Calculated properties

Formula	Symmetry	Functional	Remark	E<sub>mix</sub> (ref. AuLi<sub>4</sub> and CuLi<sub>4</sub>, both I4/m) [meV/atom]
CuAu3Li16	I4/m	WC	doubtful: it includes the strain energy of another functional's geometry	0.316
Li<sub>8</sub>AuCu	I4<sub>1</sub>/a	OFR2	doubtful: it includes the strain energy of another functional's geometry	0.416